Computed values

According to r2SCAN on HSE06 geometries, a defect pair of calcium on the aluminum site and hafnium on the aluminum site in AlN (charge -1, spin 1/2, about C1 symmetry, nucleus: Al with 4 N at 1.80 to 1.91 Å, 5.44 Å from the atom with the most spin) (remark: the isotropic part lacks core polarization) has an a_iso(²⁷Al) of 31.7 MHz and a ²⁷Al dipolar hyperfine coupling b (A∥ = a_iso + 2b) of 1.26 MHz.